DFT results

c-Si, complex formed by Ni at an interstitial site and substitutional Se, charge +1, spin 1/2, about Cs symmetry, nucleus: Si with 4 Si at 2.35 to 2.36 Å, 9.17 Å from the atom with the most spin by HSE06 (remark: probably depends on the cell's size; the isotropic part lacks core polarization) -> principal ²⁹Si hyperfine value (smallest in size) -14.6 MHz, principal ²⁹Si hyperfine value (middle in size) -14.7 MHz, principal ²⁹Si hyperfine value (largest in size) -17.4 MHz